First-principles data

Crystal  Case  Functional  Remark  Share of the named motion in the band [%]
low-cristobalite SiO2(101) (single-silanol coverage: 4.9 nm⁻²)  band of the skeletal bend at N bonded to two C and Hf (mixed with the skeletal bend at Hf bonded to three N and two O; bend of OH bonded to Hf and Si; the 3rd highest in wavenumber of 3 such; one mode per cell) at the reacting site after the step O-H* + Hf(NEt2)4 → O-Hf(NEt2)3* + HNEt2, A_cell = 1.6 nm²  r2SCAN+rVV10  the product may have lower forms  37